Computed values

PBEsol gives ScLuLa$_{2}$O$_{6}$ [No. 6] a CBM effective mass of 0.64 m_0.

PET-OMat-S (machine-learned potential) gives PbCoTh [No. 189] a bulk modulus of 103 GPa.